Formula	Case	Functional	Remark	Transition level above valence band of diamond (+1/0) [eV]
C dangling bond (backed by three C) near the SiO2/diamond(111) interface	0.9 Å into the diamond from interface 1	r²SCAN	one site in one model; one charge is only metastable; the same calculation in HSE06 failed its lab check on Si and SiC	-0.41